Calculated properties

HSE06 ΔSCF on r2SCAN+rVV10 geometries gives a surface Si atom (bonded to 3 Si, and to C of the adsorbate; 1.5 Å below the adsorbate-free surface's top heavy atom) beside reacted AlMe3 (split into C2H6AlF (with F from the slab, on F) and CH3 (on Si)) on 2×1-reconstructed Si(100) slab with both atoms of every dimer singly F-terminated (surface coverage 0.85 nm⁻²) (remark: its lab check passed, but had no case like this; other products may be lower) a core-level Si 2p3/2 binding energy (from the vacuum level of the adsorbate-free surface, calibrated to one measured line) of 105.84 eV and a core-level Si 2p3/2 binding-energy shift (relative to the substrate's own line) of 0.12 eV.